DFT results

Compound  Symmetry  System  Theory  Remark  Concentration of defects at which the phonon thermal conductivity at room temperature falls by 10% [cm^-3]
rutile germania  P42/mnm, No. 136  point defect H_{i}, charge state +1, free-carrier scattering neglected, directionally averaged  PBEsol (partly with r2SCAN force constants) + T-matrix and Boltzmann transport  the same calculation in r2SCAN missed its lab check on dopants that give free carriers; the defect's scattering is probably a little low  1.2e+20